Compound, Symmetry, System, Theory, Computed electronic gap between occupied and empty levels [eV]
Bi₃STe₂, P-3m1, "Sn_Bi defect (next to 6 Te), site fraction 1/18", vdW-DF3-opt2, 0.000